Calculated properties

Calculations on ordered Sc<sub>0.5</sub>In<sub>0.5</sub>N (#156) with GGA-PBEsol yield an elastic stiffness coefficient c<sub>33</sub> of 157.2 GPa, an elastic stiffness coefficient c<sub>44</sub> of 49.18 GPa, a Hill-averaged Poisson ratio of 0.348, a longitudinal sound speed in the polycrystalline material of 6.180 km/s, an isotropic aggregate V<sub>S</sub> of 2.980 km/s and a Debye characteristic temperature from elastic data of 407.1 K.

With GGA-PBEsol, we obtain for SrZrO<sub>2</sub> (#160) an elastic stiffness coefficient c<sub>33</sub> of 99.38 GPa, an elastic stiffness coefficient c<sub>44</sub> of 30.16 GPa, a Hill-averaged Poisson ratio of 0.299, a longitudinal sound speed in the polycrystalline material of 5.100 km/s, an isotropic aggregate V<sub>S</sub> of 2.729 km/s and a Debye characteristic temperature from elastic data of 342.0 K.

Calculations on TaNb<sub>2</sub>C<sub>3</sub> (#164) with GGA-PBEsol yield an elastic stiffness coefficient c<sub>33</sub> of 566.7 GPa, an elastic stiffness coefficient c<sub>44</sub> of 264.5 GPa, a Hill-averaged Poisson ratio of 0.221, a longitudinal sound speed in the polycrystalline material of 7.849 km/s, an isotropic aggregate V<sub>S</sub> of 4.699 km/s and a Debye characteristic temperature from elastic data of 696.2 K.

Calculations on CdZn5S3O3 (P3m1) with r²SCAN yield an elastic stiffness coefficient c<sub>33</sub> of 169.2 GPa, an elastic stiffness coefficient c<sub>44</sub> of 19.74 GPa, a highest Γ-point phonon frequency of the simulation cell of 550.8 1/cm, a Hill-averaged Poisson ratio of 0.367, a longitudinal sound speed in the polycrystalline material of 5.188 km/s and an isotropic aggregate V<sub>S</sub> of 2.381 km/s.

With GGA-PBEsol, we obtain for Li4TaBiV2O12 (R3) an elastic stiffness coefficient c<sub>33</sub> of 218.6 GPa, an elastic stiffness coefficient c<sub>44</sub> of 41.19 GPa, a highest Γ-point phonon frequency of the simulation cell of 873.3 1/cm, a Hill-averaged Poisson ratio of 0.287, a longitudinal sound speed in the polycrystalline material of 5.483 km/s and an isotropic aggregate V<sub>S</sub> of 2.997 km/s.

Calculations on InAu2Bi (P-6m2) with optB88-vdW yield an elastic stiffness coefficient c<sub>33</sub> of 113.4 GPa, an elastic stiffness coefficient c<sub>44</sub> of 20.30 GPa and a Hill-averaged Poisson ratio of 0.400.

With GGA-PBEsol, we obtain for MoSi<sub>3</sub>C<sub>4</sub> (#156) an elastic stiffness coefficient c<sub>33</sub> of 473.1 GPa, an elastic stiffness coefficient c<sub>44</sub> of 60.82 GPa, a Hill-averaged Poisson ratio of 0.313, a longitudinal sound speed in the polycrystalline material of 8.955 km/s, an isotropic aggregate V<sub>S</sub> of 4.674 km/s and a Debye characteristic temperature from elastic data of 701.2 K.

Calculations on Zr<sub>3</sub>MoN<sub>4</sub> (#187) with GGA-PBE yield an elastic stiffness coefficient c<sub>33</sub> of 472.4 GPa, an elastic stiffness coefficient c<sub>44</sub> of 82.18 GPa, a Hill-averaged Poisson ratio of 0.348, a longitudinal sound speed in the polycrystalline material of 7.053 km/s, an isotropic aggregate V<sub>S</sub> of 3.403 km/s and a Debye characteristic temperature from elastic data of 503.8 K.

Calculations on SnPbZrTiO6 (R3m) with revPBE+U yield an elastic stiffness coefficient c<sub>33</sub> of 154.8 GPa, an elastic stiffness coefficient c<sub>44</sub> of 10.60 GPa, a highest Γ-point phonon frequency of the simulation cell of 748.0 1/cm, a Hill-averaged Poisson ratio of 0.373, a longitudinal sound speed in the polycrystalline material of 4.554 km/s and an isotropic aggregate V<sub>S</sub> of 2.050 km/s.

With GGA-PBEsol, we obtain for ordered CuIn<sub>0.5</sub>Ga<sub>0.5</sub>O<sub>2</sub> (#164) an elastic stiffness coefficient c<sub>33</sub> of 423.9 GPa and an elastic stiffness coefficient c<sub>44</sub> of 21.85 GPa.

Calculations on HfZr2N3 (P-3m1) with LDA yield an elastic stiffness coefficient c<sub>33</sub> of 463.9 GPa, an elastic stiffness coefficient c<sub>44</sub> of 214.7 GPa and a Hill-averaged Poisson ratio of 0.252.

Calculations on In2CO (P3m1) with GGA-PBE yield an elastic stiffness coefficient c<sub>33</sub> of 120.8 GPa and an elastic stiffness coefficient c<sub>44</sub> of 37.75 GPa.

With GGA-PBEsol, we obtain for tantalum phosphide (TaP) (#187) an elastic stiffness coefficient c<sub>33</sub> of 445.3 GPa and an elastic stiffness coefficient c<sub>44</sub> of 215.3 GPa.

With PBE+D3(BJ), we obtain for ZrAsBr (#156) an elastic stiffness coefficient c<sub>33</sub> of 44.01 GPa, an elastic stiffness coefficient c<sub>44</sub> of 11.62 GPa and a Hill-averaged Poisson ratio of 0.224.

Calculations on LaAgF<sub>4</sub> (#166) with GGA-PBEsol yield an elastic stiffness coefficient c<sub>33</sub> of 65.73 GPa, an elastic stiffness coefficient c<sub>44</sub> of 10.53 GPa, a Hill-averaged Poisson ratio of 0.363, a longitudinal sound speed in the polycrystalline material of 3.930 km/s, an isotropic aggregate V<sub>S</sub> of 1.823 km/s and a Debye characteristic temperature from elastic data of 242.4 K.

Calculations on Ga<sub>3</sub>PAsSb (#156) with GGA-PBEsol yield an elastic stiffness coefficient c<sub>33</sub> of 137.5 GPa and an elastic stiffness coefficient c<sub>44</sub> of 34.82 GPa.

With GGA-PBEsol, we obtain for La<sub>2</sub>Zn (#140) an elastic stiffness coefficient c<sub>33</sub> of 62.08 GPa, an elastic stiffness coefficient c<sub>44</sub> of 20.75 GPa, a highest Γ-point phonon frequency of the simulation cell of 215.8 1/cm, a Hill-averaged Poisson ratio of 0.292, a longitudinal sound speed in the polycrystalline material of 3.178 km/s and an isotropic aggregate V<sub>S</sub> of 1.724 km/s.

With LDA, we obtain for BiSbTe<sub>2</sub>Se (#160) an elastic stiffness coefficient c<sub>33</sub> of 58.40 GPa, an elastic stiffness coefficient c<sub>44</sub> of 38.23 GPa, a highest Γ-point phonon frequency of the simulation cell of 171.1 1/cm and a Hill-averaged Poisson ratio of 0.248.

With LDA, we obtain for CaAg (R-3m) an elastic stiffness coefficient c<sub>33</sub> of 94.71 GPa, an elastic stiffness coefficient c<sub>44</sub> of 21.73 GPa, a Hill-averaged Poisson ratio of 0.299, a longitudinal sound speed in the polycrystalline material of 3.968 km/s, an isotropic aggregate V<sub>S</sub> of 2.124 km/s and a Debye characteristic temperature from elastic data of 249.2 K.

Calculations on AsBr5Mg4 (P-62m) with GGA-PBEsol yield an elastic stiffness coefficient c<sub>33</sub> of 73.21 GPa, an elastic stiffness coefficient c<sub>44</sub> of 14.79 GPa, a highest Γ-point phonon frequency of the simulation cell of 301.7 1/cm and a Hill-averaged Poisson ratio of 0.356.

Calculations on ordered Sn<sub>0.25</sub>Ge<sub>0.125</sub>Si<sub>0.625</sub> (#160) with GGA-PBE yield an elastic stiffness coefficient c<sub>33</sub> of 144.4 GPa, an elastic stiffness coefficient c<sub>44</sub> of 42.02 GPa, a Hill-averaged Poisson ratio of 0.209 and an empirical-model Hv of 7.000 GPa.

Calculations on CsTlClI (P4mm) with GGA-PBEsol yield an elastic stiffness coefficient c<sub>33</sub> of 17.97 GPa, an elastic stiffness coefficient c<sub>44</sub> of 0.91 GPa and a Hill-averaged Poisson ratio of 0.345.

With PBE+D3(BJ), we obtain for ordered Ta<sub>0.5</sub>Nb<sub>0.5</sub>WS<sub>2</sub>Se<sub>2</sub> (#187) an elastic stiffness coefficient c<sub>33</sub> of 70.81 GPa, an elastic stiffness coefficient c<sub>44</sub> of 15.27 GPa and a highest Γ-point phonon frequency of the simulation cell of 400.9 1/cm.

Calculations on CsNaF2 (R-3m) with GGA-PBEsol yield an elastic stiffness coefficient c<sub>33</sub> of 53.51 GPa, an elastic stiffness coefficient c<sub>44</sub> of 17.56 GPa, a Hill-averaged Poisson ratio of 0.298, a longitudinal sound speed in the polycrystalline material of 3.372 km/s, an isotropic aggregate V<sub>S</sub> of 1.810 km/s and a Debye characteristic temperature from elastic data of 225.8 K.

Calculations on SrAgCoAs2 (P4/nmm) with GGA-PBE yield an elastic stiffness coefficient c<sub>33</sub> of 130.0 GPa and an elastic stiffness coefficient c<sub>44</sub> of 45.26 GPa.

Calculations on CdAlGaTe<sub>4</sub> (#82) with LDA yield an elastic stiffness coefficient c<sub>33</sub> of 54.20 GPa, an elastic stiffness coefficient c<sub>44</sub> of 28.10 GPa, a highest Γ-point phonon frequency of the simulation cell of 331.5 1/cm, an enthalpy of mixing ΔH<sub>mix</sub> from the I-4 end members CdAl<sub>2</sub>Te<sub>4</sub> and CdGa<sub>2</sub>Te<sub>4</sub> of 2.366 meV/atom, a Hill-averaged Poisson ratio of 0.266 and a longitudinal sound speed in the polycrystalline material of 3.313 km/s.

With GGA-PBEsol, we obtain for ZnGeSn2O6 (R3) an elastic stiffness coefficient c<sub>33</sub> of 201.9 GPa, an elastic stiffness coefficient c<sub>44</sub> of 67.36 GPa, a Hill-averaged Poisson ratio of 0.357, a longitudinal sound speed in the polycrystalline material of 5.989 km/s, an isotropic aggregate V<sub>S</sub> of 2.823 km/s and a Debye characteristic temperature from elastic data of 412.9 K.

With PBEsol+D3(BJ), we obtain for Sr<sub>2</sub>F<sub>3</sub>Cl (#160) an elastic stiffness coefficient c<sub>33</sub> of 75.87 GPa and an elastic stiffness coefficient c<sub>44</sub> of 13.42 GPa.

With GGA-PBE, we obtain for RhNiPb<sub>4</sub> (#97) an elastic stiffness coefficient c<sub>33</sub> of 115.1 GPa, an elastic stiffness coefficient c<sub>44</sub> of 20.93 GPa, a Hill-averaged Poisson ratio of 0.334, a longitudinal sound speed in the polycrystalline material of 3.003 km/s, an isotropic aggregate V<sub>S</sub> of 1.498 km/s and a Debye characteristic temperature from elastic data of 177.1 K.

With GGA-PBE, we obtain for Nb<sub>2</sub>BP (#194) an elastic stiffness coefficient c<sub>33</sub> of 392.8 GPa, an elastic stiffness coefficient c<sub>44</sub> of 201.2 GPa, a Hill-averaged Poisson ratio of 0.226, a longitudinal sound speed in the polycrystalline material of 7.680 km/s, an isotropic aggregate V<sub>S</sub> of 4.571 km/s and a Debye characteristic temperature from elastic data of 622.9 K.

Calculations on In2GaAl2As5 (R3m) with GGA-PBEsol yield an elastic stiffness coefficient c<sub>33</sub> of 126.1 GPa and an elastic stiffness coefficient c<sub>44</sub> of 29.53 GPa.

With GGA-PBEsol, we obtain for BeTiNi<sub>2</sub> (#123) an elastic stiffness coefficient c<sub>33</sub> of 280.6 GPa and an elastic stiffness coefficient c<sub>44</sub> of 109.7 GPa.